Computed values

| crystal | space group | theory | ΔE_f [eV/atom] |
|---|---|---|---|
| ZnBe4Te5 | R3m | r2SCAN+rVV10 | -0.46 |
| NbBi2 | I4/mcm, no. 140 | r2SCAN+rVV10 | 0.05 |
| SnGeTeSe | R3m | r2SCAN+rVV10 | -0.23 |
| La2Sc2O5 | Pnma | r²SCAN | -3.48 |